DFT results

With PBEsol+DMFT, we obtain for cubic Mn2CoAl [F-43m] a maximum long-time d-shell magnetic moment in the paramagnetic phase of 3.165 Bohr magnetons and a largest instantaneous d-shell magnetic moment of 3.420 Bohr magnetons. Calculations on FeCo2Pt [I-4m2] with PBEsol+DMFT yield a maximum long-time d-shell magnetic moment in the paramagnetic phase of 2.399 Bohr magnetons and a largest instantaneous d-shell magnetic moment of 2.704 Bohr magnetons. With PBEsol+DMFT, we obtain for Ni substituting for Al in delafossite AgAlO2 [R-3m] (14.3% Ni) a maximum long-time d-shell magnetic moment in the paramagnetic phase of 1.533 Bohr magnetons and a largest instantaneous d-shell magnetic moment of 1.706 Bohr magnetons. With PBEsol+DMFT, we obtain for tetragonal Ni2AuZn [P4/mmm] a maximum long-time d-shell magnetic moment in the paramagnetic phase of 0.245 Bohr magnetons and a largest instantaneous d-shell magnetic moment of 0.975 Bohr magnetons. With PBEsol+DMFT, we obtain for hexagonal FeZn2Al6 [P-62m] a maximum long-time d-shell magnetic moment in the paramagnetic phase of 0.168 Bohr magnetons and a largest instantaneous d-shell magnetic moment of 1.615 Bohr magnetons. With PBEsol+DMFT, we obtain for cubic Fe5Si3 [Im-3m] a maximum long-time d-shell magnetic moment in the paramagnetic phase of 2.212 Bohr magnetons and a largest instantaneous d-shell magnetic moment of 2.506 Bohr magnetons. With PBEsol+DMFT, we obtain for a hexagonal ScTiNi(10-10) slab [P-62m] (3.6 Å thick) a maximum long-time d-shell magnetic moment in the paramagnetic phase of 0.756 Bohr magnetons, a largest instantaneous d-shell magnetic moment of 1.828 Bohr magnetons and a m*/m_band of 1.564. Calculations on tetragonal Ta2NbO6 [P4_2/mnm] with PBEsol+DMFT yield a maximum long-time d-shell magnetic moment in the paramagnetic phase of 0.392 Bohr magnetons and a largest instantaneous d-shell magnetic moment of 1.452 Bohr magnetons. With PBEsol+DMFT, we obtain for monoclinic HfTiN [C2/m] a maximum long-time d-shell magnetic moment in the paramagnetic phase of 0.111 Bohr magnetons, a largest instantaneous d-shell magnetic moment of 1.510 Bohr magnetons and a m*/m_band of 1.099. With PBEsol+DMFT, we obtain for orthorhombic TiMnPdCd [Pmmm] a maximum long-time d-shell magnetic moment in the paramagnetic phase of 1.966 Bohr magnetons, a largest instantaneous d-shell magnetic moment of 2.707 Bohr magnetons and a m*/m_band of 3.224. With PBEsol+DMFT, we obtain for monoclinic FeAsO4 [C2] a maximum long-time d-shell magnetic moment in the paramagnetic phase of 4.677 Bohr magnetons and a largest instantaneous d-shell magnetic moment of 4.707 Bohr magnetons. Calculations on V_O[0] (site 3 of 4) in orthorhombic Hf2TaNbO8 [Cmm2] (periodic cell with 24 atoms) with PBEsol+DMFT yield a maximum long-time d-shell magnetic moment in the paramagnetic phase of 0.697 Bohr magnetons and a largest instantaneous d-shell magnetic moment of 1.567 Bohr magnetons. Calculations on 1T-VS2 with PBEsol+DMFT yield a maximum long-time d-shell magnetic moment in the paramagnetic phase of 0.456 Bohr magnetons and a largest instantaneous d-shell magnetic moment of 1.843 Bohr magnetons. Calculations on S_F (6-fold site) in tetragonal Cs2RbTiF6 [I4/m] (1/18 substitution) with PBEsol+DMFT yield a maximum long-time d-shell magnetic moment in the paramagnetic phase of 0.973 Bohr magnetons and a largest instantaneous d-shell magnetic moment of 1.221 Bohr magnetons. Calculations on As_Sb in A15 V3Sb (1/8 substitution) with PBEsol+DMFT yield a maximum long-time d-shell magnetic moment in the paramagnetic phase of 0.170 Bohr magnetons and a largest instantaneous d-shell magnetic moment of 1.908 Bohr magnetons. Calculations on Hf3VC4 [Pm-3m] with PBEsol+DMFT yield a maximum long-time d-shell magnetic moment in the paramagnetic phase of 0.180 Bohr magnetons and a largest instantaneous d-shell magnetic moment of 1.754 Bohr magnetons. With PBEsol+DMFT, we obtain for Co_Mn in hexagonal MnNi3 [P6_3/mmc] (1/6 substitution) a maximum long-time d-shell magnetic moment in the paramagnetic phase of 3.487 Bohr magnetons and a largest instantaneous d-shell magnetic moment of 3.662 Bohr magnetons. With PBEsol+DMFT, we obtain for tetragonal MoRh2Co [I4/mmm] a maximum long-time d-shell magnetic moment in the paramagnetic phase of 0.810 Bohr magnetons, a largest instantaneous d-shell magnetic moment of 1.784 Bohr magnetons and a m*/m_band of 1.815. Calculations on hcp Co [P63/mmc] with PBEsol+DMFT yield a maximum long-time d-shell magnetic moment in the paramagnetic phase of 0.677 Bohr magnetons and a largest instantaneous d-shell magnetic moment of 1.597 Bohr magnetons. With PBEsol+DMFT, we obtain for V_Fe[0] in cubic FeMoO4 [F-43m] (periodic cell with 24 atoms) (remark: doubtful: the run may have ended in a false, metastable or unconverged electronic or spin state) a maximum long-time d-shell magnetic moment in the paramagnetic phase of 4.553 Bohr magnetons and a largest instantaneous d-shell magnetic moment of 4.598 Bohr magnetons. With PBEsol+DMFT, we obtain for Pd_Mg in wolframite-type MgMoO4 (1/4 substitution) a maximum long-time d-shell magnetic moment in the paramagnetic phase of 1.476 Bohr magnetons and a largest instantaneous d-shell magnetic moment of 1.635 Bohr magnetons. Calculations on triclinic ZrMo3S7Cl [P1] (two widely spaced dopants) with PBEsol+DMFT yield a maximum long-time d-shell magnetic moment in the paramagnetic phase of 0.180 Bohr magnetons and a largest instantaneous d-shell magnetic moment of 1.751 Bohr magnetons. Calculations on RuCo2Cu2Al5 [Amm2] with PBEsol+DMFT yield a maximum long-time d-shell magnetic moment in the paramagnetic phase of 0.366 Bohr magnetons, a largest instantaneous d-shell magnetic moment of 1.346 Bohr magnetons and a m*/m_band of 1.457. With PBEsol+DMFT, we obtain for W substituting for Nb in ZrNbMn2 [Fm-3m] (1 in 8) a maximum long-time d-shell magnetic moment in the paramagnetic phase of 0.366 Bohr magnetons and a largest instantaneous d-shell magnetic moment of 1.932 Bohr magnetons.